Computed values

At the DFT (r2SCAN) level, MgCd2STe2 (Immm) shows a density of states within about 0.4 eV of the Fermi energy of 0.171 states/eV per atom. According to r2SCAN+SOC, Cu3AgAl3 (P1) has a density of states within about 0.4 eV of the Fermi energy of 0.263 states/eV per atom and an Ag₄Al₃–Cu₄Al₃ mixing energy (R3 endmembers as reference) of 27.69 meV/atom. According to rVV10, Be substituting for Ga in hexagonal GaTe (P63/mmc) (6.25% Be) has a density of states within about 0.4 eV of the Fermi energy of 0.106 states/eV per atom. At the DFT (r2SCAN) level, a neutral S-on-C antisite in Ti4GaC2S (P-6m2) (32-atom cell) shows a density of states within about 0.4 eV of the Fermi energy of 0.347 states/eV per atom. According to optPBE-vdW, the point defect Co_Rh (10-fold site) in Ga₆Rh₄Y (P6̄m2) (1 in 12) has a density of states within about 0.4 eV of the Fermi energy of 0.410 states/eV per atom. At the hybrid DFT (HSE06) level, the point defect Te_Sb in Ga₄NP₂Sb (Pmm2) (1 in 4) shows a density of states within about 0.4 eV of the Fermi energy of 0.105 states/eV per atom. According to DFT (r2SCAN), the point defect In_Mg in AuGa₃Mg₃Pd₂ (P6̄2m) (1 in 9) (remark: doubtful) has a density of states within about 0.4 eV of the Fermi energy of 0.272 states/eV per atom. At the DFT (r2SCAN) level, the point defect Hf_Ca in CaIr₂NbTi (I4̄m2) (1 in 5) shows a density of states within about 0.4 eV of the Fermi energy of 0.615 states/eV per atom.